We ran GGA-PBE on Y₂CdS₄ (I4̄2d, No. 122) and found that its effective mass of electrons is 0.41 m0.